[TASK] vacant oxygen site near the boundary between the Al2O3 overlayer and arsenic-terminated In0.5Ga0.5As(001), 1.8 Å deep in a-Al2O3 from interface 1 (top As-terminated (001) surface of In0.5Ga0.5As) (remark: one site in one model; shallow levels aren't counted): thermodynamically stable charge state for all Fermi levels in the In0.5Ga0.5As gap = 0.00 e
[HSE06 hybrid DFT] As vacancy near the pseudomorphic In0.5Al0.5As/In0.5Ga0.5As(001) interface, 5.1 Å deep in In0.5Al0.5As from interface 1, site coordinated by 2 Al and 2 In (remark: one site in one model; shallow levels aren't counted): thermodynamically stable charge state for all Fermi levels in the In0.5Ga0.5As gap = 1 e